First-principles data

At the LAK on r2SCAN geometries level, a Zn atom (bonded to 4 O; 3.40 Å from the defect) at an O vacancy (charge 0; the missing O was bonded to 2 Ga and 1 Zn; nearest metals Ga at 1.6 Å, Ga at 1.8 Å, Zn at 2.5 Å, Zn at 3.0 Å and Zn at 3.4 Å) in non-crystalline Ga-Zn oxide of metal composition Ga:Zn = 1:5 (remark: such values missed their lab check; a learned potential made the glass) shows a C_Q(⁶⁷Zn) of 26.2 MHz.
At the LAK on r2SCAN geometries level, a Zn atom (bonded to 4 O; 3.85 Å from the defect) at an O vacancy holding one H (charge +1; as H on metal; the missing O was bonded to 2 In and 2 Zn; nearest metals Zn at 2.0 Å, Zn at 2.0 Å, In at 2.2 Å, In at 2.9 Å and Zn at 3.2 Å) in non-crystalline In-Zn oxide of metal composition In:Zn = 1:5 (remark: such values missed their lab check; a learned potential made the glass) shows a C_Q(⁶⁷Zn) of 15.9 MHz.
At the r2SCAN meta-GGA level, a Zn atom (bonded to 4 O; 3.95 Å from the defect) at an O vacancy holding two H (charge +2; as one H on metal and a hydroxyl; the missing O was bonded to 1 Ga and 3 Zn; nearest metals Ga at 1.7 Å, Zn at 2.3 Å, Zn at 2.8 Å, Zn at 3.0 Å and Zn at 3.4 Å) in non-crystalline Ga-Zn oxide of metal composition Ga:Zn = 1:2 (remark: such values missed their lab check; a learned potential made the glass; the sign means little, as η is near 1) shows a C_Q(⁶⁷Zn) of -39.2 MHz and an asymmetry parameter of the nuclear quadrupole interaction of 0.98.
At the HSE06 on r2SCAN geometries level, a Zn atom (bonded to 4 O; 2.69 Å from the defect) at an O vacancy holding one H (charge -1; as H on metal; the missing O was bonded to 1 In, 1 Ga and 1 Zn; nearest metals Zn at 1.7 Å, Ga at 1.7 Å, In at 2.3 Å, In at 2.8 Å and Zn at 3.2 Å) in amorphous oxide with a metal composition of In:Ga:Zn = 2:1:3 (remark: such values missed their lab check; a learned potential made the glass; it may ionize in a larger cell; metals trap two of the electrons, and in HSE06 such forms are almost never as stable as charge +1) shows a C_Q(⁶⁷Zn) of 24.3 MHz.
According to r2SCAN meta-GGA, a Zn atom (with a share of the trapped electrons; neighbours O at 1.96, 2.08 and 2.09 Å; nearest metal Zn at 2.39 Å; 1.78 Å from the defect) at an O vacancy holding one H (charge -1; as H on metal; the missing O was bonded to 1 Ga and 3 Zn; nearest metals Zn at 1.7 Å, Ga at 1.7 Å, Zn at 1.8 Å, Zn at 2.1 Å and Zn at 3.7 Å) in non-crystalline Ga-Zn oxide of metal composition Ga:Zn = 1:1 (remark: such values missed their lab check; a learned potential made the glass; it may ionize in a larger cell; metals trap two of the electrons) has a C_Q(⁶⁷Zn) of -20.5 MHz and an asymmetry parameter of the nuclear quadrupole interaction of 0.09.